bare Mo(110) slab, surface Mo atom (bonded to H and 10 Mo, and to Si of the adsorbate; level with the adsorbate-free surface's top heavy atom; one of 2 alike) beside intact adsorbed SiH3(NMe2), coverage 0.89 per nm²; PBEsol ΔSCF on r2SCAN+rVV10 geometries (remark: its lab check passed, but had no case like this; at best metastable, as a reacted form is lower); Mo 3d5/2 core-level binding energy relative to E_F (calibrated against one experimental peak) 227.63 eV; Mo 3d5/2 core-level shift with respect to the substrate line -0.27 eV